Simulation summary

gaseous Ru(NMe2)3, name: tris(dimethylamido)ruthenium by binary-encounter-Bethe (BEB) theory on Hartree-Fock orbitals with an ωB97M-V threshold (remark: not checked against measurements; its ionization threshold is unsure; Hartree-Fock's electronic state may differ from DFT's) → peak total electron-impact ionization cross section 28.6 Å², electron energy at the peak of the ionization cross section 77 eV
gaseous W(CO)5(PH3), name: pentacarbonyl(phosphine)tungsten by binary-encounter-Bethe (BEB) theory on Hartree-Fock orbitals with an ωB97M-V threshold (remark: not checked against measurements; its ionization threshold is unsure; Hartree-Fock's electronic state may differ from DFT's) → peak total electron-impact ionization cross section 22.6 Å², electron energy at the peak of the ionization cross section 82 eV
gaseous Sn(OtBu)2, name: bis(tert-butoxo)tin by binary-encounter-Bethe (BEB) theory on Hartree-Fock orbitals with an ωB97M-V threshold (remark: not checked against measurements) → peak total electron-impact ionization cross section 27.5 Å², electron energy at the peak of the ionization cross section 77 eV
gaseous MeC≡CMe, name: 2-butyne by binary-encounter-Bethe (BEB) theory on Hartree-Fock orbitals with an ωB97M-V threshold → peak total electron-impact ionization cross section 9.77 Å²
gaseous GeCl(NH2)3, name: triaminochlorogermane by binary-encounter-Bethe (BEB) theory on Hartree-Fock orbitals with an ωB97M-V threshold (remark: not checked against measurements) → peak total electron-impact ionization cross section 13.3 Å², electron energy at the peak of the ionization cross section 76 eV
gaseous RhCl2Br, name: bromodichlororhodium by binary-encounter-Bethe (BEB) theory on Hartree-Fock orbitals with an ωB97M-V threshold (remark: not checked against measurements; Hartree-Fock's electronic state may differ from DFT's; a ground state's spin is unsure) → peak total electron-impact ionization cross section 14.6 Å², electron energy at the peak of the ionization cross section 72 eV
gaseous VF, name: vanadium monofluoride by binary-encounter-Bethe (BEB) theory on Hartree-Fock orbitals with an ωB97M-V threshold (remark: not checked against measurements; Hartree-Fock's electronic state may differ from DFT's) → peak total electron-impact ionization cross section 4.83 Å², electron energy at the peak of the ionization cross section 82 eV
gaseous HfCl2(OH), name: dichloro(hydroxo)hafnium by binary-encounter-Bethe (BEB) theory on Hartree-Fock orbitals with an ωB97M-V threshold (remark: not checked against measurements; Hartree-Fock's electronic state may differ from DFT's) → peak total electron-impact ionization cross section 12.0 Å², electron energy at the peak of the ionization cross section 72 eV
gaseous TiCl2(OH), name: dichloro(hydroxo)titanium by binary-encounter-Bethe (BEB) theory on Hartree-Fock orbitals with an ωB97M-V threshold (remark: not checked against measurements; Hartree-Fock's electronic state may differ from DFT's) → peak total electron-impact ionization cross section 11.6 Å², electron energy at the peak of the ionization cross section 74 eV
gaseous BH3(AsH3), name: (arsine)trihydridoboron by binary-encounter-Bethe (BEB) theory on Hartree-Fock orbitals with an ωB97M-V threshold (remark: not checked against measurements) → peak total electron-impact ionization cross section 8.13 Å², electron energy at the peak of the ionization cross section 62 eV
gaseous CoH2Cl, name: chlorodihydridocobalt by binary-encounter-Bethe (BEB) theory on Hartree-Fock orbitals with an ωB97M-V threshold (remark: not checked against measurements; its ionization threshold is unsure; Hartree-Fock's electronic state may differ from DFT's; a ground state's spin is unsure; a species has a lower, rearranged form) → peak total electron-impact ionization cross section 8.05 Å², electron energy at the peak of the ionization cross section 72 eV
gaseous SiH3(SiMe3), name: (trimethylsilyl)silane by binary-encounter-Bethe (BEB) theory on Hartree-Fock orbitals with an ωB97M-V threshold (remark: not checked against measurements) → peak total electron-impact ionization cross section 16.4 Å², electron energy at the peak of the ionization cross section 67 eV